Simulation summary

Fe$_{2}$CoMnB$_{4}$ (#6)
functional: PBEsol
mean distance from the Mn site to its 7 nearest neighbours: 2.139 Å